Within LC-ωPBE-D3(BJ)/SMD//B3LYP-D4, HCl attack on a Ge(SiH₃)(OH)₂-SiH₃ cluster representing SiGe with Ge–Si bond rupture in aqueous medium (adduct-free direct pathway, 1 M etchant as a preformed complex, 3 added explicit waters) (remark: this method missed its lab check; the change with temperature is unreliable; ωB97M-V's barriers for Ge and SiGe are far above those from measured etch rates) is found to have a log10(k_Eyring/s⁻¹) per bond at 80 °C with 1 mol/L pre-associated etchant of -11.4.
Within ωB97M-V//r²SCAN+rVV10, amorphous SiO₂ bearing 4.1 Si-CH₃ per nm², with adsorbed ZrCl₄ (adsorbed without dissociation, 0.69/nm²) (remark: not checked against measurements; one small patch, and a learned potential made the glass; at best metastable, as a reacted form is lower in r2SCAN+rVV10) is found to have an electronic adsorption energy ΔE_ads, exothermic negative of -1.08 eV.
MoOCl4 adsorbed on a full inhibitor layer of acetic acid (bound by AcOH → C2H3O2* + ½ H2; 7.4 per nm²), less one molecule per cell, on bare tungsten(110) (slab cell with a surface area of 1.48 nm²) was studied in transition-state theory on rev-vdW-DF2//r²SCAN+rVV10 (remark: not checked against measurements; each molecule is taken to wait as the bound ion; the adsorbed precursor is ionized, so this holds only at about one per cell; with estimated vibrations), where its Arrhenius E_a for molecular desorption at 400 °C equals 1.92 eV, its log10 of the rate constant for non-dissociative desorption in s⁻¹ at 250 °C equals -2.0, its log10 of the rate constant for non-dissociative desorption in s⁻¹ at 400 °C equals 2.2 and its log10 of the rate constant for non-dissociative desorption in s⁻¹ at 550 °C equals 4.8.
monoclinic (P21/c) ZrO2 with La on 6.25% of the cation sites and V on 6.25% of the cation sites (stress-free, one quasi-random Zr28La2V2O64 cell) was studied in r²SCAN+rVV10, where its effective number of nearest neighbors of La equals 6.5, its average first-shell bond length of La equals 2.364 angstrom, its effective number of nearest neighbors of Zr equals 6.4, its average first-shell bond length of Zr equals 2.133 angstrom, its effective number of nearest neighbors of V equals 4.3 and its average first-shell bond length of V equals 1.808 angstrom.
Within r²SCAN ΔSCF on r²SCAN+rVV10 geometries, an S atom (bonded to H and C, and to Ti of the surface) of intact adsorbed BuSH on clean C54-TiSi₂(001) slab (surface coverage 0.64 nm⁻²) (remark: not checked against measurements; the thin slab distorts; the surface is metastable, as it has a lower form) is found to have a core-level S 2p3/2 binding-energy shift (relative to S bonded to H and C in gaseous BuSH, after adding the adsorbate-free surface's work function) of -1.31 eV, an initial-state part of the S 2p3/2 shift (relative to S bonded to H and C in gaseous BuSH, after adding the adsorbate-free surface's work function) of 1.46 eV and a final-state (screening) part of the S 2p3/2 shift (relative to S bonded to H and C in gaseous BuSH, after adding the adsorbate-free surface's work function) of -2.77 eV.
Within PBE0-D3(BJ)//ωB97X-D3(BJ), the gas-phase ion-pair formation e⁻ + SnMe3(NMe2) → SnMe3⁺ + NMe2⁻ + e⁻ (remark: not checked against measurements) is found to have a reaction threshold energy from thermochemistry at 0 K of 8.46 eV.
a single interstitial Cu atom in a-Al₂SiO₅ (midgap Fermi level) was studied in r²SCAN+rVV10 on r²SCAN geometries (remark: not checked against measurements; a learned potential made the glass), where its q of the most stable charge state equals 1 e.
The reaction SnCl4 → SnCl3* + Cl* (opening one of the surface's Si-Si bonds) on Cl-terminated Si(100)-(2×1), one Cl per surface dimer atom (10 Pa gas pressure, 1.18 nm² cell) was studied in transition-state theory on rev-vdW-DF2//r²SCAN+rVV10 (remark: this method missed its lab check on sticking probabilities; a lower path may exist; its electronic state is in doubt), where its Arrhenius activation energy at 250 °C, relative to the adsorbed state equals 2.04 eV, its log10 of the first-order rate constant for reaction of the adsorbed species, in s⁻¹, at 250 °C equals -6.9, its log10 k_r (reverse reaction, k_r in s⁻¹) at 250 °C equals 7.6 and its log10 of the site-normalised forward rate (s⁻¹) at 250 °C, reverse step neglected equals -17.1.
Within DFT-PBEsol, amorphous W72Si18N10 (melt-quenched) (remark: a learned potential made the glass) is found to have a mass density of 16.0 g/cm³.
Within RPBE//rev-vdW-DF2, the formation of TiBr₃* and CH₃C(CH₂)CH₃* from Ti(CH₃C(CH₂)CH₃)Br₃* on the Al-terminated (110) facet of γ-phase TiAl (remark: this method puts whole depositions too far uphill; may include the slab's own magnetism) is found to have a reaction energy at infinite separation of the adsorbed species of -0.63 eV.
Within r²SCAN+rVV10, the reaction Ta-O + H2O → Ta-OH + H-O of one molecule with one Ta-O bond in non-crystalline Ta₂O₅ (at the TS for cleavage of one typical Ta–O bond (length 1.81 Å, Ta–O–Ta angle 141°, Ta center bound to 5 O, departing O to 2 Ta)) (remark: a learned potential made the glass; the attacked bond doesn't fully break) is found to have a ν_imag (rest of the glass frozen) of 417 cm-1, a d(Ta–O) between the attacked and leaving atoms of 1.97 angstrom, a distance from the molecule-derived O to the attacked Ta site of 2.12 angstrom, an O(molecule)–H(transferred) distance of 1.32 angstrom and a d(O_leaving–H_transferred) of 1.12 angstrom.
One impact of a neutral 25 eV H atom on two-dimensional MoS₂ monolayer (normally incident, aimed 1.44 Å from one top-layer S atom and 1.89 Å from another, substrate temperature 0 K, depths relative to the highest substrate atom, negative above it) was studied in r²SCAN molecular dynamics (remark: one trajectory, not a mean), where its potential energy gained by the system at time 54.7 fs equals 0.01 eV.
The Hf_In defect in IGZO [P2/m] (ordered-cation model, ground-state structure for each q) was studied in DD-r²SCAN (remark: not checked against measurements), where its V_rel (q = +1, E_F = VBM) equals 0.6 Å3, its relaxation volume ΔV_rel of the +1 charge state, Fermi energy at the conduction band edge equals 4.3 Å3, its slope of defect formation energy vs. (001) biaxial tensile strain, charge state +1, Fermi level at VBM equals 53 meV/% and its strain coefficient of the formation energy for uniaxial stress along [100], tension positive, charge state q = +1, E_F = VBM equals -1 meV/%.
Within ωB97M-V without VV10//ωB97X-D3(BJ), gaseous W(C2Me2)(CO)4 (name: (2-butyne)tetracarbonyltungsten) is found to have a magnitude of the dipole moment of 3.53 D.
Within ωB97X-D3(BJ), the reactant complex of the gas-phase reaction HfCp2Cl2 + Si(OH)2(OSiH3)2 → Hf(OSi(OH)(OSiH3)2)CpCl2 + CpH (singlet; second reactant: a molecular model of a geminal silanol; surface modeled: silica) is found to have an entropy change from the isolated reactants at 298 K and 1 bar of -200.3 J/(mol K) and a Hirshfeld charge of the first reactant fragment of 0.08 e.
Within RPBE//rev-vdW-DF2, the CH₃C(CH₂)CH₂/Mo(110) adsorption system (remark: the same calculation in rev-vdW-DF2 missed its lab check) is found to have a formation energy referenced to gas-phase CH₄ and H₂ of 3.14 eV.
an adatom of hydrogen on the NiSi(111) surface terminated by a mixed nickel–silicon layer (axes b < a < c, 1.3 H atoms/nm², most stable site) was studied in BEEF-vdW on rescaled rev-vdW-DF2 geometries (remark: the same calculation in rev-vdW-DF2 missed its lab check on pure metals), where its hydrogen adsorption energy E_ads referenced to gas-phase 1/2 H₂ (negative values are exothermic) equals -0.57 eV.
Within PBEsol + defect scattering theory, the Al_Si defect in titanium monosilicide [Pnma] (remark: not checked against measurements; only the initial slope, as a whole at.% may add far less) is found to have an average residual resistivity per at.% over crystal directions, dilute limit of 5.22 μΩ cm per at.%.
Within ωB97M-V/C-PCM//B3LYP-D4, NH₃-induced Si–Si bond scission in the silicon model cluster Si(SiH₃)F₂–SiH₃ in the aqueous phase (3 additional explicit H₂O, etchant at 1 mol L⁻¹, associative reaction path) (remark: this method missed its lab check) is found to have a Gibbs free energy barrier at 25 °C (largest rise from the reactants or any preceding minimum, including off-path minima) of 110.0 kJ mol⁻¹ and a log10 of the pseudo-first-order Eyring rate constant per bond in s⁻¹ at 25 °C and 1 mol/L etchant of -6.5.
SiMe3(NMe2) adsorbed on amorphous Al2O3 with 7.2 OH per nm² (adsorbed without dissociation, 0.90/nm²) was studied in ωB97M-V//r²SCAN+rVV10 (remark: not checked against measurements; one small patch, and a learned potential made the glass; the surface is metastable, as it has a lower form), where its electronic adsorption energy ΔE_ads, exothermic negative equals -1.30 eV.
Within optB88-vdW//rev-vdW-DF2, O3 adsorbed on Ir(111) precovered with 1.9 (MeCp) per nm² (1.61 nm² cell) (remark: the same calculation in rev-vdW-DF2 missed its lab check on clean surfaces; includes a transfer of charge that depends on the cell, and is probably overstated; an adsorbed state may be short-lived; only a state on top of the layer, and a chemisorbed one may have been missed; it may split as it lands) is found to have an adsorbate binding energy (negative = attractive) of -1.05 eV.
lanthanum bismuthide [Fm3̄m] (cell and coordinates from the r²SCAN meta-GGA) was studied in DFT-HSE06 (remark: without dispersion, so weakly bound layers or chains may lie too far apart; its Fermi surface is small, so slight doping could change this greatly), where its ballistic-limit conductance per cross-sectional area, current crossing the (001) plane equals 0.0439 ×10¹⁵ S/m², its ballistic-limit conductance per cross-sectional area, current crossing the (110) plane equals 0.0452 ×10¹⁵ S/m² and its ballistic-limit conductance per cross-sectional area, current crossing the (111) plane equals 0.0461 ×10¹⁵ S/m².
Within DFT-r2SCAN, an O vacancy near the interface of monoclinic HfO₂(001) on amorphous SiO₂ (2.5 Å into the monoclinic HfO2 from interface 1, total charge 0, reaction: among the atoms of the O vacancy + H2, a step that breaks Hf-H and forms Hf-H and Hf-H) (remark: one path at one site in one model; a more direct path may be much lower; the start was held apart, and is no minimum; a doubtful saddle; no saddle lies above both ends; not checked against measurements) is found to have a forward reaction barrier of 0.00 eV.
HfI4 adsorbed on a full inhibitor layer of acetylacetone (enol) (bound by Hacac → C5H7O2* + ½ H2; 2.5 per nm²), less one molecule per cell, on bare ruthenium(0001) (slab cell with a surface area of 1.57 nm²) was studied in transition-state theory on optB88-vdW//r²SCAN+rVV10 (remark: not checked against measurements; with estimated vibrations), where its Arrhenius E_a for molecular desorption at 250 °C equals 1.83 eV, its log10 of the rate constant for non-dissociative desorption in s⁻¹ at 150 °C equals -3.3, its log10 of the rate constant for non-dissociative desorption in s⁻¹ at 250 °C equals 0.9 and its log10 of the rate constant for non-dissociative desorption in s⁻¹ at 350 °C equals 3.7.